Computed values

GW (G0W0 from r2SCAN) run on monoclinic Sr2Ag2ZrS5 (No. 12), neutral antisite Zr on the Sr sublattice (Zr(Sr)), 30-atom cell (remark: doubtful) finished: computed widest band gap in the vicinity of the Fermi level = 0.914 eV
LDA run on rhombohedral La3Mn2Sb3O14 (No. 166) (remark: doubtful) finished: computed widest band gap in the vicinity of the Fermi level = 0.478 eV
PBEsol run on tetragonal HfTiN2O (No. 107), Ti-site vanadium, 1 in 5 (remark: doubtful: the moment doesn't fit the electron count, so bands are partly filled on this k-mesh) finished: computed widest band gap in the vicinity of the Fermi level = 0.593 eV, computed HOMO-LUMO gap = 0.000 eV
DD-PBE0 run on rhombohedral BiFeO3 (No. 161), Fe-site Au (Au(Fe)), 1 in 8 finished: computed widest band gap in the vicinity of the Fermi level = 1.433 eV, computed HOMO-LUMO gap = 1.433 eV, net spin magnetic moment per cell = 3 Bohr magnetons, largest on-site spin moment = 3.811 Bohr magnetons
r2SCAN run on tetragonal KNaLi2S2 (No. 99), neutral vacant Li site (Va(Li)), 24-atom cell finished: computed widest band gap in the vicinity of the Fermi level = 3.252 eV, computed HOMO-LUMO gap = 0.000 eV
DD-r2SCANH run on triclinic Cd5ZnSe5Te (No. 1) finished: computed widest band gap in the vicinity of the Fermi level = 1.648 eV, computed HOMO-LUMO gap = 1.648 eV
HSE06 run on MgHgS2 (I-42d) finished: computed widest band gap in the vicinity of the Fermi level = 2.262 eV, computed HOMO-LUMO gap = 2.262 eV
HSE06 run on zinc-blende BeSe (F-43m), Sn substituting for Se, 1 in 27 finished: computed widest band gap in the vicinity of the Fermi level = 1.031 eV, computed HOMO-LUMO gap = 0.000 eV, net spin magnetic moment per cell = 2 Bohr magnetons, largest on-site spin moment = 0.357 Bohr magnetons; vs experiment: undoped BeSe (F-43m): band gap = 4.0 eV
HSE03 run on rhombohedral Al7As3Sb4 (No. 160) finished: computed widest band gap in the vicinity of the Fermi level = 0.968 eV, computed HOMO-LUMO gap = 0.968 eV
r2SCAN run on Ga5Al2PAs6 (I-4m2), neutral Ga vacancy (site 1 of 3), 28-atom cell finished: computed widest band gap in the vicinity of the Fermi level = 1.056 eV, computed HOMO-LUMO gap = 0.000 eV
r2SCAN+D4 run on orthorhombic MgCdTe2 (No. 26) finished: computed widest band gap in the vicinity of the Fermi level = 2.063 eV, computed HOMO-LUMO gap = 2.063 eV
evGW@r2SCAN run on monoclinic Cd5B3O9Cl (No. 8) finished: computed widest band gap in the vicinity of the Fermi level = 4.130 eV, computed HOMO-LUMO gap = 4.130 eV
HSE06 run on cubic IrPTe (No. 198), neutral antisite P on the Ir sublattice (P(Ir)), 24-atom cell finished: computed widest band gap in the vicinity of the Fermi level = 0.536 eV, computed HOMO-LUMO gap = 0.269 eV
EV93 run on orthorhombic CuHg2AlTe4 (No. 31), Te-site As (As(Te)) (site 1 of 3), 12.5% As finished: computed widest band gap in the vicinity of the Fermi level = 0.553 eV, computed HOMO-LUMO gap = 0.000 eV
r2SCAN+D3(BJ) run on orthorhombic Rb2AsP2 (No. 69), neutral antisite P on the As sublattice (P(As)), 50-atom cell finished: computed widest band gap in the vicinity of the Fermi level = 0.879 eV, computed HOMO-LUMO gap = 0.879 eV
DSH run on orthorhombic MgSe2 (No. 58), neutral native Mg interstitial (Mg(i)), 24-atom cell finished: computed widest band gap in the vicinity of the Fermi level = 2.322 eV, computed HOMO-LUMO gap = 2.322 eV